| formula | space group | system | method | remark | result |
|---|---|---|---|---|---|
| the reaction Ru(CH2CHCHCH2)(PhEt)(g) + 12 (CH3)2NNH2(g) → Ru(s) + 12 CH3NCH2(g) + 12 HCN(g) + 20 H2(g) | - | PhEt: ethylbenzene | ωB97M-V with measured sublimation enthalpies | this method missed its lab check | ΔrH(298 K) 16.01 eV |
| amorphous InGaZnO4 (cooled at 270 K/ps) | - | Zn atom (with a share of the trapped electrons; neighbours O at 1.98, 2.05 and 2.23 Å; nearest metal In at 2.66 Å; 1.99 Å from the defect) at an O vacancy holding one H (charge -1; as H on metal; the missing O was bonded to 2 In, 1 Ga and 1 Zn; nearest metals In at 1.9 Å, Ga at 1.9 Å, Zn at 2.0 Å, In at 2.7 Å and Ga at 3.6 Å) | HSE06 on r²SCAN geometries | such values missed their lab check; a learned potential made the glass; it may ionize in a larger cell; metals trap two of the electrons, and in HSE06 such forms are almost never as stable as charge +1 | C_Q(⁶⁷Zn) 16.5 MHz; asymmetry parameter of the nuclear quadrupole interaction 0.65 |
| the gas-phase dissociative electron attachment e⁻ + AlMe(SH) → Al(SH) + CH3⁻ | - | - | ωB97M-V//ωB97X-D3(BJ) | not checked against measurements | thermodynamic threshold (T = 0 K) 1.53 eV |
| H2O adsorbed on the Al-terminated Al3Ta(110) surface | - | - | r²SCAN+rVV10//rev-vdW-DF2 | the same calculation in rev-vdW-DF2 missed its lab check on binding energies | Gibbs free energy change on adsorption (harmonic) at 200 °C and 10 Pa 0.44 eV; Gibbs free energy change on adsorption (harmonic) at 300 °C and 10 Pa 0.65 eV; Gibbs free energy change on adsorption (harmonic) at 400 °C and 10 Pa 0.86 eV |
| pristine W(110) | - | reaction Hf(NMe2)4 → C8H23HfN4* + H* (by C-H scission; Hf(NMe2)4 = tetrakis(dimethylamido)hafnium) at a full inhibitor layer of methanesulfonic acid (bound by MeSO3H → CH3SO3* + ½ H2; 6.1 per nm²), surface cell area 1.48 nm², p = 10 Pa | transition-state theory on rev-vdW-DF2//r²SCAN+rVV10 | not checked against measurements; a product has no bond to the surface, and might desorb; an inhibitor lifts off the surface, over an unknown barrier; an unconfirmed saddle; assumes that the H is carried off; includes a rearrangement of the surface; the inhibitors move aside, over an unknown barrier; with estimated vibrations | log10(r_net / s⁻¹) per site at 150 °C, competing reactions neglected -12.6; log10(r_net / s⁻¹) per site at 250 °C, competing reactions neglected -11.5; log10(r_net / s⁻¹) per site at 350 °C, competing reactions neglected -10.7 |
| bare Si(100), with buckled dimers (p(2×2)) | - | Ge2H6 adsorbed, 1.18 nm² cell | r²SCAN+rVV10 | - | change in the surface-normal dipole moment per cell on adsorption, positive if its positive end is on the vacuum side 0.41 e Å; vibrational zero-point term in the adsorption energy 0.00 eV; harmonic ΔS of adsorption at 250 °C and 1 bar -153 J/(mol K) |
| gaseous Mn(CO)4⁺ | - | quintet, cation of: tetracarbonylmanganese | PBE0-D3(BJ)//ωB97X-D3(BJ) | a ground state's spin is unsure | quintet-to-triplet electronic energy change 0.08 eV |
| wurtzite-type ZnO with lithium substituted on 4.17% and indium on 4.17% of the cation sites | - | σ = 0, single SQS configuration, Zn44Li2In2O48 | PBEsol | not checked against measurements | thickness-mode electromechanical coupling coefficient kt² 8.1 % |
| Ag_Si defect 3.0 Å beneath the Co/Si-terminated (100) surface of CoSi | - | - | r²SCAN+rVV10 on rescaled rev-vdW-DF2 geometries | the same calculation in rev-vdW-DF2 missed its lab check on pure metals; the slab may have a lower magnetic state | seg. energy (ref. like site at depth 4.4 Å, negative favors this site) -0.03 eV |
| bulk crystalline aluminum acetylacetonate [Al(acac)3] | - | P21/c phase, molecular solid, 4 formula units in each primitive cell | r²SCAN+rVV10//rev-vdW-DF2 | the same calculation in rev-vdW-DF2 missed its lab check on differences between like compounds; melting and decomposition are ignored; a very soft mode may overstate the entropy and pressure | log₁₀[p_vap(25 °C)/Pa] -4.6; log₁₀[p_vap(75 °C)/Pa] -1.1; log₁₀[p_vap(125 °C)/Pa] 1.6; log₁₀[p_vap(175 °C)/Pa] 3.6; sublimation temperature at 1 Torr vapor pressure 410 K |
| cubic germanium | Fd-3m | interstitial H atom at an intrinsic stacking fault (ISF) on (111), q = +1 | r²SCAN (VASP) | - | hydrogen Bader net charge at the most energetically favourable site within the fault -0.4 e; minimum H–Ge separation for the most stable site within the fault 1.662 Å; QTAIM charge of H at a site remote from the fault -0.4 e; minimum H–Ge distance far from the fault plane 1.661 Å |
| electron-induced dipolar dissociation of gaseous Sn(NCO)4 into Sn(NCO)3⁺ and NCO⁻ | - | - | ωB97M-V//ωB97X-D3(BJ) | not checked against measurements | thermodynamic threshold (T = 0 K) 8.63 eV |
| gaseous WS3⁺ | - | doublet, cation of: tungsten trisulfide | ωB97X-D3(BJ) | - | ZPVE 0.109 eV |
| gas-phase reaction Co(iPr-amd)2 → Co(iPr-amd)(CH3) + CH3CH(CH3)NC(CH3)NCHCH3 | - | iPr-amd: N,N'-diisopropylacetamidinate | optB88-vdW//PBE0-D3(BJ) | not checked against measurements | reaction enthalpy at 298 K 229.7 kJ mol⁻¹ |
| Al3Ni | Pnma | jump of one host Ni atom into a neighboring Ni vacancy, 4.07 Å jump with fractional vector 0.26, 0.5, 0.11 | LAK + a wind-force scattering model | the same calculation in r2SCAN missed its lab check; its sign is often wrong in transition metals; the jump passes through an intermediate minimum | wind effective charge–resistivity product K for current along the hop direction (negative if the atom is pushed with the electrons) -305 μΩ·cm |
| Al–Rh pair (neutral atoms, isolated) | - | lowest electronic state found, unrestricted calculation | scalar-relativistic r²SCAN | - | twice the total spin projection (2S_z) at 0.2 Å 2; twice the total spin projection (2S_z) at 0.25 Å 2; twice the total spin projection (2S_z) at 0.3 Å 2; twice the total spin projection (2S_z) at 0.35 Å 2; twice the total spin projection (2S_z) at 0.4 Å 2; twice the total spin projection (2S_z) at 0.45 Å 2 |
| gas-phase abstraction Ru(PhEt)(chd) + CH3 → Ru(cyclo[C(CHCH3)CHCHCHCHCH])(chd) + CH4 | - | PhEt: ethylbenzene, chd: 1,3-cyclohexadiene | transition-state theory with Eckart tunneling on ωB97M-V//ωB97X-D3(BJ) | not checked against measurements | log10(k∞/k_coll) at 100 °C -9.2; log10(k∞/k_coll) at 200 °C -8.3; log10(k∞/k_coll) at 300 °C -7.6; log10(k∞/k_coll) at 400 °C -7.1 |
| inward hopping of O atoms at the NiSi(111) surface with Ni/Si termination | - | axes b < a < c, the most weakly bound atom of an adsorbed layer of 10.4 O atoms/nm² (8 per cell), with the others left on the surface, from its most stable site on the surface to that up to 2.15 Å deep | rev-vdW-DF2 | not checked against measurements; the layer reconstructs the surface, and other reconstructions may be lower; the saddle leads to a state with another adatom moved | overall activation energy (no ZPE) 1.26 eV; ZPE(TS) − ZPE(IS) -0.03 eV; prefactor of the rate constant at 300 °C 8.2e+12 s⁻¹ |
| bare C54-TiSi2(001) | - | O atom (bonded to H and C, and to Ti of the surface) of intact adsorbed CF3COOH, coverage 0.64 per nm² | r²SCAN ΔSCF on r²SCAN+rVV10 geometries | its lab check passed, but had no case like this; the thin slab distorts; the surface is metastable, as it has a lower form | binding energy Eb of the oxygen 1s level with respect to the Fermi energy after calibration to one experimental line 534.25 eV |
| cubic tantalum carbide | Fm-3m | substitutional Al impurity at the Ta site | RPBE on r²SCAN geometries | not checked against measurements | heat of solution of aluminum (references: bulk Al and bulk Ta) 1.58 eV |
| In2O3 (amorphous) | - | In atom (with a share of the trapped electrons; neighbours O at 2.09, 2.14, 2.14 and 2.28 Å; nearest metal In at 3.08 Å; 1.81 Å from the defect) at an O vacancy holding one H (charge -1; as H on metal; the missing O was bonded to 3 In; nearest metals In at 1.8 Å, In at 1.9 Å, In at 2.2 Å, In at 3.5 Å and In at 3.5 Å) | r2SCAN | such values missed their lab check, which had only other elements; a learned potential made the glass; it may ionize in a larger cell; metals trap two of the electrons, and in HSE06 such forms are almost never as stable as charge +1 | C_Q(¹¹⁵In) -219 MHz; asymmetry parameter of the nuclear quadrupole interaction 0.82 |
| monoclinic HfO2 | P21/c | Si on Hf's site next to a vacancy of Hf, in the lowest form on its migration path | r2SCAN | a rival form or path lies close; an unsure charge correction; not checked against measurements | relaxation volume ΔV_rel of the -4 charge state, Fermi energy at the valence band edge 12.4 Å^3; trace of the relaxation volume tensor for q = -4, EF at the CBM 8.9 Å^3 |
| gas-phase dissociative electron attachment e⁻ + GeMe2F2 → GeMeF2 + CH3⁻ | - | - | r²SCAN-D4//ωB97X-D3(BJ) | not checked against measurements | thermodynamic threshold (T = 0 K) 3.35 eV |
| amorphous mixed oxide of indium, gallium and zinc in the atomic proportions 3:1:2 | - | O atom (bonded to 2 In and 2 Zn; to 3 In and 1 Zn without the defect; 2.13 Å from the defect) at an O vacancy holding one H (charge +1; as H on metal; the missing O was bonded to 2 In and 2 Zn; nearest metals Zn at 1.8 Å, In at 2.1 Å, In at 2.5 Å, Zn at 2.6 Å and In at 3.1 Å) | LAK on r²SCAN geometries | such values missed their lab check; a learned potential made the glass; the sign means little, as η is near 1 | ¹⁷O quadrupole coupling constant (C_Q) -2.33 MHz |